Simulation summary

compound, system, theory, remark, "Hf 4f7/2 binding energy (referenced to the vacuum level of the adsorbate-free surface, calibrated to one measured line) [eV]"
"hydroxylated monoclinic HfO2(-111), with 2.3 terminal OH and 2.3 bridging OH per nm²", "surface Hf atom (bonded to 6 O, and to Cl of the adsorbate; 1.8 Å below the adsorbate-free surface's top heavy atom) beside intact adsorbed AlMe2Cl, coverage 0.76 per nm²", HSE06 ΔSCF on r2SCAN+rVV10 geometries, "its lab check passed, but had no case like this; its calibration, in a metal, may not carry over; less sure for a transition metal in a compound", 21.44